Calculated properties

Crystal & Symmetry & Theory & Result \\
\hline
Bi$_{2}$PdPt$_{7}$Sb$_{2}$ & I4/mmm, no. 139 & r2SCAN meta-GGA & volume 21 Å³ per atom \\
ordered Cs$_{0.6}$Na$_{0.4}$Br & Immm, no. 71 & r2SCAN+rVV10 & electron mass (along a) 0.37 m_e; electron mass (along c) 0.38 m_e; electron mass (along b) 0.39 m_e \\
Ag2HgF5 & C2/c & r2SCAN meta-GGA & mean Bader charge (Ag) 1.04 e; mean Bader charge (Hg) 1.33 e; mean Bader charge (F) -0.68 e \\
Cl$_{6}$Cs$_{2}$RbV & Fm-3m, no. 225 & r2SCAN+U+rVV10 & electrons per atom (filled shells, Cl 3p) 5.6; band centre from the valence band top (filled shells, Cl 3p) -2.14 eV \\
Ag$_{2}$HfNa$_{2}$Se$_{4}$ & C2/m, no. 12 & r2SCAN meta-GGA & mean Bader basin volume (Na) 10.2 Å³; mean Bader basin volume (Ag) 20.7 Å³; mean Bader basin volume (Hf) 13.7 Å³; mean Bader basin volume (Se) 33.5 Å³ \\
Mg2MnRh9 & P4/mmm & r2SCAN meta-GGA & resistivity times mean free path along worst axis 10.5 ×10⁻¹⁶ Ω m²; spin polarisation of current -10 % \\
Cl$_{3}$FFe$_{2}$ & C2/m, no. 12 & r2SCAN+U+rVV10 & field gradient Vzz (F) -5.52 ×10²¹ V/m²; field gradient's asymmetry (F) 0.26 \\
PaS$_{6}$Sr$_{2}$Tb & P2$_{1}$/c, no. 14 & r2SCAN+rVV10 & electron mass (along a) 38 m_e \\
C6H8F12N4Ta2 & P21/c & r2SCAN+rVV10 & mean Bader basin volume (Ta) 8.6 Å³; mean Bader basin volume (C) 10.0 Å³; mean Bader basin volume (N) 11.9 Å³; mean Bader basin volume (H) 3.6 Å³; mean Bader basin volume (F) 16.3 Å³ \\
Ga$_{5}$RuSc$_{6}$ & Cmmm, no. 65 & r2SCAN meta-GGA & nearest neighbours (Sc–Ga) 2.80 Å; nearest neighbours (Sc–Ru) 2.82 Å \\
Ir$_{2}$SiY$_{3}$ & Pnma, no. 62 & r2SCAN meta-GGA & electrons per atom (filled shells, Y 4d) 2.0; band centre from the Fermi level (filled shells, Y 4d) -2.36 eV; electrons per atom (filled shells, Ir 5d) 8.1; band centre from the Fermi level (filled shells, Ir 5d) -2.84 eV; electrons per atom (filled shells, Si 3p) 2.9; band centre from the Fermi level (filled shells, Si 3p) -3.82 eV \\
IrNi$_{2}$Pt & R-3m, no. 166 & r2SCAN meta-GGA & formation energy 0.0 eV per atom \\